First-principles data

formula; case; theory; remark; result
dehydrated amorphous SiO2 with strained, exposed Si sites and 1.4 free OH/nm²; S atom (bonded to 3 O and C) of intact adsorbed MeSO3H, coverage 0.69 per nm²; r2SCAN+rVV10; "one small patch, and a learned potential made the glass; the surface is metastable, as it has a lower form; at best metastable, as a reacted form is lower"; "smallest bond length d(S–O) 1.42 Å; d_max(S–O) 1.55 Å; d(S–C) 1.76 Å; z coordinate relative to the highest non-hydrogen atom of the slab without adsorbate 0.9 Å"
MoO2I2 → MoOI2 + O (gas phase); -; CCSD(T)//ωB97X-D3(BJ); "not checked against measurements; some of this molecule's thresholds have a large triples correction"; 0 K bond dissociation energy 6.13 eV
Ru (0001), bare; N,N-dimethylaniline adsorbed, 1.01 nm² cell; transition-state theory on r2SCAN+rVV10; -; "activation energy of non-dissociative desorption at 250 °C (Arrhenius) 3.62 eV; log10(ν_des / s⁻¹) for desorption of the intact molecule at 250 °C 20.0; log10 k_des (k_des in s⁻¹) for desorption of the intact molecule at 150 °C -23.2; log10 k_des (k_des in s⁻¹) for desorption of the intact molecule at 250 °C -14.9; log10 k_des (k_des in s⁻¹) for desorption of the intact molecule at 350 °C -9.3; log10 k_des (k_des in s⁻¹) for desorption of the intact molecule at 450 °C -5.3"
Si(100)-(2×1), with one H on each dimer atom; reaction Si-H* + Hf(NEtMe)4 → Si-NEtMe* + HfH(NEtMe)3 (ligand's swap with surface hydrogen), 1.18 nm² cell; ωB97M-V//r2SCAN+rVV10; "not checked against measurements; crowded by its periodic images"; "Ea from the adsorbed state 1.04 eV; apparent activation energy (TS relative to the separated reactants) 0.03 eV; barrier for the back reaction of the adsorbed products 0.80 eV"
gas-phase dissociative ionization e⁻ + AlMe3(py) → AlMe2(py)⁺ + CH3 + 2 e⁻; py: pyridine; ωB97M-V//ωB97X-D3(BJ); not checked against measurements; thermochemical reaction threshold ΔE(0 K) 8.03 eV
bare Cu(111); "reaction HfCp(NMe2)3 → C11H22HfN3* + H* (by C-H scission; HfCp(NMe2)3 = (cyclopentadienyl)tris(dimethylamido)hafnium) at a full inhibitor layer of hexafluoroacetylacetone (enol) (bound by Hhfac → C5HO2F6* + ½ H2; 2.7 per nm²), less one molecule per cell,, 1.48 nm² cell"; r2SCAN+rVV10; "not checked against measurements; an unconfirmed saddle; the inhibitors move aside, over an unknown barrier"; "apparent barrier (transition state vs. separated reactants) -0.64 eV; activation barrier relative to the adsorbed state 0.60 eV; ΔETS = ETS(with inhibitor) − ETS(without inhibitor), best site on each surface 0.00 eV"
a Si dangling bond (backed by two Ge and one O) with added SH near the interface of HfO2/SiO2 on Si0.75Ge0.25(001) strained to Si; 0.4 Å into the Si0.75Ge0.25 from interface 4, the lower (001) face of Si0.75Ge0.25 against SiO2; HSE06; "one site in one model; the site was built around H, so may be tight; a lower structure may be missing; not checked against measurements"; "passivation reaction energy (negative if exothermic) exchanging atoms with orthorhombic S8 and H2 molecules (Fermi level at mid-gap of Si0.75Ge0.25) -2.11 eV; passivation reaction energy (negative if exothermic) from H2S, releasing 1/2 H2 (Fermi level at mid-gap of Si0.75Ge0.25) -1.68 eV"
gaseous CuF(OH); name: fluoro(hydroxo)copper; B2GP-PLYP-D3(BJ)//ωB97X-D3(BJ); "not checked against measurements; the double hybrid and the other functionals disagree; an electronic state is unsure"; VDE of the anion 3.86 eV
NiHBr → NiBr + H (gas phase); -; B2GP-PLYP-D3(BJ)//ωB97X-D3(BJ); not checked against measurements; 0 K bond dissociation energy 1.78 eV
gas-phase electron-impact dissociative ionization e + W(CO)3(PH3) → W(CO)3⁺ + PH3 + 2e; -; B2GP-PLYP-D3(BJ)//ωB97X-D3(BJ); not checked against measurements; thermochemical reaction threshold ΔE(0 K) 9.94 eV
intermediate in the aqueous cleavage of the Si-O bond of Si(CH3)3-OSi(OH)3 (a cluster model of a silylated oxide or low-k film) by HO2⁻ (keeping its O-O bond); "3 further explicit waters, etchant at 1 mol/L, associative path; at this point: adduct"; B3LYP-D4/C-PCM; -; length of the Si–O bond to the leaving group 1.881 Å
aminated monoclinic HfO2 (001), bearing 3.8 bridging NH2 per nm² and 3.8 bridging OH per nm²; etch step *Hf + *OH + HI(g) → *Hf-I + H2O(g) (HI turning OH into H2O), 1.06 nm² cell; ωB97M-V//r2SCAN+rVV10; "not checked against measurements; other bonds change too; the surface is metastable, as it has a lower form"; "ETS − E_products(ads) 1.53 eV; overall activation barrier including product desorption (maximum energy increase from any state to a subsequent one) 2.44 eV"